Simulation summary

rev-vdW-DF2 run on O-for-N substitution in a suspended h-BN monolayer (remark: the electrons may not be bound; such values missed their lab check) finished: acceptor ionization energy (0/-1) = 4.91 eV, ε(0/-1) − E_vac = -1.06 eV
r²SCAN run on quartz (SiO2) in P3_221, no. 154, Pb-for-Si substitution (PbSi), charge-state-specific ground-state geometry (remark: a doubtful state; not checked against measurements) finished: (-1/-2) thermodynamic transition level above the valence band edge = 4.14 eV, pressure coefficient of the (-1/-2) transition level relative to the valence band maximum = -3 meV/GPa, d(E_C − E_T)/dp, -1/-2 level = 96 meV/GPa
CCSD(T)//PBE0-D3(BJ) run on gas-phase reaction SiF3(NEt2) → SiF2(NEt2) + F finished: BDE_298 = 683.2 kJ/mol
r²SCAN run on amorphous Ga2O3 (a-Ga2O3), O atom (bonded to 3 Ga; 2.66 Å from the defect) at an O vacancy (charge +2; the missing O was bonded to 3 Ga; nearest metals Ga at 1.8 Å, Ga at 2.2 Å, Ga at 2.4 Å, Ga at 2.4 Å and Ga at 3.2 Å) (remark: not checked against measurements; a learned potential made the glass; includes a lasting rearrangement of the glass; without the cell's charged background, about 0.2 eV higher per unit of positive charge; with the core hole its sign may differ) finished: ΔE_B(O 1s, initial state) with respect to the pristine-film O average = 0.51 eV, O 1s binding energy shift without final-state effects, relative to the same atom in the absence of the defect = 0.58 eV
r2SCAN+rVV10 run on bare Ru(0001), C atom (in C2H5S; bonded to 3 H and C) of the adsorbed product of the step EtSH → SEt* + H* (EtSH dissociates at a bond to H), coverage 0.99 per nm² (remark: the product may have lower forms) finished: bonded C–H distance = 1.09 Å, C–C bond length = 1.51 Å, height above the topmost non-hydrogen atom of the adsorbate-free surface = 3.8 Å
transition-state theory on ωB97M-V//r2SCAN+rVV10 run on amorphous Si3N4 with 4.3 NH2 and 4.3 NH per nm², reaction [C6H5S]* + HfCl4 → Cl* + [C6H5S]HfCl3 at a full inhibitor layer of benzenethiol (bound by PhSH + NH2* → C6H5S* + NH3; 3.4 per nm²), less one molecule per cell,, 1.16 nm² cell, gas at 10 Pa (remark: not checked against measurements; an unconfirmed saddle; its edge-sharing tetrahedra may be unusually reactive; one patch of a glass that a learned potential made; the slab has a lower form; with estimated vibrations) finished: log10 k_fwd (k_fwd in s⁻¹, adsorbed reactant) at 250 °C = -5.3
r2SCAN+rVV10//rev-vdW-DF2 run on cyclic CH2CH2CH2CHCH adsorbed on the Si-terminated (10-11) surface of hexagonal MoSi2 (remark: the same calculation in rev-vdW-DF2 missed its lab check on binding energies) finished: harmonic free energy of adsorption at 10 Pa and 200 °C = -0.28 eV, harmonic free energy of adsorption at 10 Pa and 300 °C = 0.00 eV, harmonic free energy of adsorption at 10 Pa and 400 °C = 0.28 eV
r²SCAN run on amorphous 1:1:2 indium-gallium-zinc oxide, Zn atom (with a share of the trapped electrons; neighbours O at 1.94, 1.99 and 1.99 Å; nearest metal In at 2.53 Å; 4.38 Å from the defect) at interstitial H (charge -1; as a hydroxyl; nearest metals Zn at 2.6 Å, Zn at 2.6 Å, Ga at 2.6 Å, Ga at 2.6 Å and In at 2.9 Å) (remark: a learned potential made the glass; metals trap two of the electrons, and in HSE06 such forms are almost never as stable as charge +1; includes a lasting rearrangement of the glass) finished: change in atomic-sphere s occupancy Δn_s (same atom, with the defect minus without) = 0.05
r2SCAN+rVV10 run on lone Ga adatom on a suspended h-BN sheet, one layer thick, with a tetravacancy of one N and its three neighbours, its 6 edge atoms each saturated with one H, adsorbed state, relaxed finished: net Bader charge of Ga = 0.05 e, Hirshfeld magnetic moment of Ga = 0.74 Bohr magnetons, net spin moment = 1 Bohr magnetons, shortest Ga–B distance d_min = 2.81 Å, shortest Ga–N distance d_min = 2.83 Å
r2SCAN+rVV10 run on free-standing Hf0.5Zr0.5O2 slab (parent phase: tetragonal P42/nmc, orientation: (001), cation layers: 4), indexed with a = 3.6 Å, b = 3.6 Å, c = 5.2 Å, alternating Hf/Zr layers, coverage of 2 H2O per 26 Å² surface cell on each side (remark: not checked against measurements; it may have no barrier to the lower form; sensitive to the arrangement of H; only metastable) finished: CN_eff (cation layer 1 from the higher-E_vac side) = 7.8, CN_eff (cation layer 2 from the higher-E_vac side) = 6.6, CN_eff (cation layer 3 from the higher-E_vac side) = 7.2, CN_eff (cation layer 4 from the higher-E_vac side) = 7.3
HSE06 on r2SCAN geometries run on amorphous 2:1:2 indium-gallium-zinc oxide, O atom (bonded to 2 In, 1 Ga and 1 Zn; 2.68 Å from the defect) at an O vacancy holding one H (charge -1; as H on metal; the missing O was bonded to 2 In and 2 Zn; nearest metals Zn at 2.0 Å, In at 2.1 Å, In at 2.3 Å, Zn at 2.4 Å and Ga at 2.7 Å) (remark: such values missed their lab check; a learned potential made the glass; it may ionize in a larger cell; metals trap two of the electrons, and in HSE06 such forms are almost never as stable as charge +1) finished: nuclear quadrupole coupling constant C_Q of ¹⁷O = 3.51 MHz
rev-vdW-DF2 run on reaction Mo(N(CH3)2)3(NH)* → Mo(N(CH3)2)3* + NH* on Mo/N-terminated β-Mo2N(001) (remark: this method puts whole depositions too far uphill) finished: reaction energy E_rxn, non-interacting separate adsorbates = -0.19 eV
LDA run on anatase TiO2 with 1 In for Ti and 1 Cl for O in 8 formula units, lowest arrangement found, stress-free, space group P1, the ideal anatase cell's axes a ≤ b, single domain at 0 K and fixed strain (remark: the same calculation in r2SCAN+rVV10 missed its lab check; functionals give different forms of the anatase cell; functionals disagree on how polar it is; the cell is polar, so this may be a frozen ferroelectric's response; one mode may be slightly unstable) finished: dielectric constant along a between fields of ±1 MV/cm = 55.6, induced polarization along the a axis at 1 MV/cm for the stiffer field polarity = 4.73 μC/cm2, energy storage density at 1 MV/cm along the a axis, in the stiffer sense = 2.26 J/cm³, induced polarization P_ind (1 MV/cm, E ∥ a, softer sense) = 4.95 μC/cm2, energy stored per unit volume at 1 MV/cm along a, in the more easily polarised sense = 2.38 J/cm³
r²SCAN run on V_O defect in the interface region of a-HfO2 on a-InGaZn4O7, 0.9 Å into the amorphous InGaZn4O7 from interface 2, total charge +2, reaction: H in the O vacancy + H on a nearby anion → the vacancy + H2 (remark: one path at one site in one model; the H2 is bound to the site; an end point may not be fully relaxed; the end is hardly a minimum; more than one step, with one saddle converged; not checked against measurements) finished: reverse activation energy = 0.03 eV
ωB97X-D3(BJ) run on gaseous RhBr(CO)3⁻, doublet, anion of: bromotricarbonylrhodium finished: ZPE = 0.644 eV, lowest harmonic vibrational wavenumber = 30 1/cm, highest harmonic vibrational frequency = 2099 1/cm
a collision-limit estimate on r2SCAN-D4//PBE0-D3(BJ) with Lindemann falloff run on gas-phase reaction Al(CH3)2F → Al(CH3)F + CH3 (remark: not checked against measurements) finished: log10 of the upper limit to the rate constant in s⁻¹ at 300 °C in 100 Pa of N2 = -11.5
HSE06 ΔSCF on r2SCAN geometries run on amorphous InGaZnO4 (cooled at 3 K/ps), O atom (neighbours Ga at 1.81 Å (which has 4 O), In at 2.05 Å (5 O), In at 2.13 Å (6 O)), defect-free, quenched sample 7 (remark: not checked against measurements; a learned potential made the glass) finished: O 1s core-level binding energy shift relative to the O average in the defect-free film = 0.02 eV
HSE06 ΔSCF on r2SCAN+rVV10 geometries run on hydroxyl-covered monoclinic HfO2(-111) with OH densities of 2.3 nm⁻² (terminal) and 2.3 nm⁻² (bridging), C atom (bonded to 2 H, O and C; one of 3 alike) of intact adsorbed (3-aminopropyl)triethoxysilane, coverage 0.76 × 10¹⁴ cm⁻² (remark: its lab check passed, but had no case like this; partly dissociated, with a bond stretched by over 18%; a bond of the surface opens) finished: E_B(C 1s) (adsorbate-free surface E_vac = 0, calibrated to one experimental line) = 291.33 eV
r2SCAN + Boltzmann transport with a constant mean free path run on BaPd5 in P6/mmm, no. 191, DFT-r2SCAN optimised crystal structure (remark: not checked against measurements) finished: orbital magnetoresistance with the field perpendicular to the current (three-axis average, field × mean free path = 100 T nm) = 2.1 %, orbital magnetoresistance with the field perpendicular to the current (three-axis average, field × mean free path = 1000 T nm) = 43 %, orbital contribution to the longitudinal magnetoresistance at Bλ = 100 T nm, averaged over x, y and z = 1.1 %, orbital contribution to the longitudinal magnetoresistance at Bλ = 1000 T nm, averaged over x, y and z = 16 %
ωB97M-V/SMD//B3LYP-D4 with no outer waters run on [Fe(CH3N5)2(OH)2(H2O)2]⁺(aq), distorted octahedral, sextet, ligand bound by 2 ring N, protonated at ring N ×2; ligand, in any protonation state: 5-aminotetrazolate finished: intrinsic atomic orbital partial charge on iron = 1.85 e, mean intrinsic atomic orbital charge per 5-aminotetrazolate ligand = 0.12 e, average net charge per OH⁻ ligand from IAO population analysis = -0.61 e, average IAO charge per water ligand = 0.07 e, most positive IAO partial charge among the hydrogen atoms = 0.435 e, Fe atomic spin density = 4.27
r2SCAN+rVV10//rev-vdW-DF2 run on CH3CH(CH3)NCHCH3(a) → CH3CH(CH3)NCCH3(a) + H(a) on NiSi(111)-Ni/Si (remark: the same calculation in rev-vdW-DF2 missed its lab check) finished: barrier height from the adsorbed reactant to the transition state = 0.57 eV, E_TS − E(gas-phase reactant) = -1.92 eV
r2SCAN + Landauer transport run on S_Al substitution at the Σ3 (112)[1-10] STGB in CsCl-type NiAl, 4.98 solute atoms/nm² (remark: this method missed its lab check on pure metals' clean boundaries; the solute changed the boundary's structure; may not be converged) finished: solute-induced increase in specific grain boundary resistance = 0.714 fΩ m², AR = 1.00 fΩ m², average electron reflection coefficient = 51.2 %, areal Landauer conductance = 0.5101 ×10¹⁵ S/m²
B2GP-PLYP-D3(BJ)//ωB97X-D3(BJ) run on gas-phase dissociative electron attachment e⁻ + Ta(NMe2)5 → Ta(NMe2)4 + NMe2⁻ (remark: not checked against measurements) finished: thermochemical threshold at 0 K = 2.58 eV
r2SCAN+rVV10 run on Mo(110), with half a layer of O in threefold hollows (2×1), surface Mo atom (bonded to 2 O and 10 Mo, and to Cl of the adsorbate; 1.1 Å below the adsorbate-free surface's top heavy atom; one of 2 alike) beside intact adsorbed MoCl5, coverage 0.89 per nm² (remark: partly dissociated, with a bond stretched by over 18%; at best metastable, as a reacted form is lower) finished: d_min(Mo–O) = 2.03 Å, Mo-O bond length (max) = 2.06 Å, shortest Mo-Mo bond distance = 2.62 Å, Mo-Mo bond length (max) = 3.18 Å, distance from surface Mo to the bonded Cl atom of the adsorbate = 2.89 Å
RPBE ΔSCF on r2SCAN+rVV10 geometries run on clean (110) surface of tungsten, C atom (bonded to 3 C and Ru; one of 3 alike) of intact adsorbed (2,4-dimethylpentadienyl)(ethylcyclopentadienyl)ruthenium, coverage 0.88 × 10¹⁴ cm⁻² (remark: its lab check passed, but had no case like this; partly dissociated, with a bond stretched by over 18%) finished: C 1s core-electron binding energy (CEBE) from E_F on a scale anchored to one measured line = 284.93 eV
harmonic transition-state theory on RPBE//rev-vdW-DF2 run on the reaction CH3CHCH2* → CH3CCH2* + H* on Co(0001) finished: log10 of the rate constant of the forward reaction in s⁻¹ at 200 °C = 7.2, log10 of the rate constant of the forward reaction in s⁻¹ at 300 °C = 8.2, log10 of the rate constant of the forward reaction in s⁻¹ at 400 °C = 9.0, log10 of the reverse rate coefficient in s⁻¹ per surface site at 300 °C, for unit coverages of the reacting species = 9.1, log10 of the reaction probability per incident gas molecule at 300 °C = -8.8
CCSD(T)//ωB97X-D3(BJ) run on gaseous NbBr4, name: niobium tetrabromide (remark: not checked against measurements) finished: vertical ionization energy = 7.51 eV, adiabatic ionization energy = 7.43 eV, E(neutral) − E(anion) with both at the neutral equilibrium geometry = 2.36 eV, adiabatic electron affinity = 2.77 eV, VDE (anion) = 2.97 eV
LAK on r2SCAN geometries run on amorphous InGaO_x (In/Ga = 1/1), Ga atom (bonded to 4 O; 3.53 Å from the defect) at an O vacancy holding one H (charge -1; as H on metal; the missing O was bonded to 1 In and 2 Ga; nearest metals Ga at 1.9 Å, Ga at 2.1 Å, In at 2.2 Å, In at 3.5 Å and Ga at 3.7 Å) (remark: such values missed their lab check; a learned potential made the glass; metals trap two of the electrons, and in HSE06 such forms are almost never as stable as charge +1; the sign means little, as η is near 1) finished: C_Q (e²qQ/h) of ⁷¹Ga = 12.8 MHz
ωB97M-V//ωB97X-D3(BJ) run on reactant complex of the gas-phase reaction Ru(cyclo[CHCHCHCHN])(EtCp) + Si(OH)(NH2)3 → Ru(OSi(NH2)3)(EtCp) + cyclo[CHCHCHCHNH], singlet; second reactant: a molecular model of a silanol on nitride; surface modeled: silicon nitride (remark: not checked against measurements) finished: ΔH_298 with respect to the isolated reactants = -43.9 kJ/mol
RPBE on rescaled r2SCAN geometries run on Al in Fm-3m, no. 225, cleavage through a sheet of Ge on Al sites in the (111) plane, germanium sheet concentration 3.63/nm², equivalent to 1 in every 4 primitive planar cells, neutral supercell, split at an interlayer distance of 2.30 Å (remark: not checked against measurements) finished: Griffith work of fracture after relaxation (both fracture surfaces together) = 1.318 J/m2
ωB97M(2)//PBE0-D3(BJ) run on gas-phase reaction Be(NMe2)2 → BeH(NMe2) + MeN=CH2 (remark: not checked against measurements; the saddle lies below the separated products) finished: single-step barrier height in enthalpy at 298 K = 170.9 kJ/mol
ωB97X-D3(BJ) run on gaseous CrO2F, name: fluorodioxochromium finished: ZPE = 0.225 eV